{"formula": "PdF4", "sg": "Fdd2", "xc": "HISS", "calculated smallest direct gap [eV]": 3.924}
{"formula": "CInNiRh2", "sg": "P4/mmm", "xc": "HSE06", "volume [Å³ per atom]": 12.7}
{"formula": "Ge3O8Ti", "sg": "P2/m", "xc": "DD-RSH-CAM", "calculated widest gap near the Fermi level [eV]": 4.548, "calculated gap between filled and empty levels [eV]": 4.548}
{"formula": "AlW3", "sg": "Pm-3n", "case": "cadmium atom occupying an aluminum lattice site (Cd_Al), 1 in 8", "xc": "PBEsol", "density of states within about 0.4 eV of the Fermi level [states/eV per atom]": 0.375}
{"formula": "Bi2AsS2", "sg": "C2/m", "case": "(010) surface, 4.0 Å film", "xc": "r²SCAN", "electron affinity [eV]": 3.82}
{"formula": "NiAs-type ScTe", "sg": "P63/mmc", "case": "Ag substituting for Sc, 1 in 18", "xc": "PBEsol", "lattice constant a [Å]": 4.081, "lattice constant c [Å]": 6.847, "mean distance from the doped site to its 6 nearest neighbours [Å]": 2.917, "change in volume per atom [%]": 0.627}
{"formula": "Cu2SnS3 (dicopper tin trisulfide)", "sg": "Cmc2_1", "case": "(100) facet, 11.4 Å film", "xc": "HSEsol", "calculated smallest direct gap [eV]": 1.207}
{"formula": "Ca2Cu3Ge", "sg": "P6_3/mmc", "case": "tin atom occupying a germanium lattice site (Sn_Ge), 1 in 6", "xc": "r²SCAN", "substitution energy [eV]": 0.17}